Calculated properties

compound & system & method & remark & calculated bandgap energy (counting any defect levels) [eV] \\
\hline
non-polar orthorhombic (Pbcn) HfO$_{2}$ where W fills 12.5% and charge-compensating vacancies fill 6.25% of the cation sites & stress-free, one quasi-random Hf26W4O64 cell & HSE06 on r²SCAN+rVV10 geometries & not checked against measurements & 4.53 \\
HfO$_{2}$ in the antipolar Pbca structure with a cation-site Ce doping level of 25% & stress-free, one quasi-random Hf24Ce8O64 cell & r²SCAN+rVV10 & not checked against measurements & 2.32 \\